{"formula": "a shorted capacitor of wurtzite Al0.67Sc0.33N (0001) between Ti-ended TiN(111) electrodes", "case": "8 cation planes thick, ordered alloy with zigzag chains of the rarer cation, rock-salt TiN strained to fit the film, single domain, with 1/3 F added for each outermost cation at its top interface, polarized toward the top interface", "xc": "LDA on r²SCAN+rVV10 geometries", "remark": "not checked against measurements; the electrode is strained by up to 5.6%; includes any change in the interface's reconstruction", "energy change from the stoichiometric interface (relative to F2 at 0 K, uncorrected) [eV per F added]": -4.59}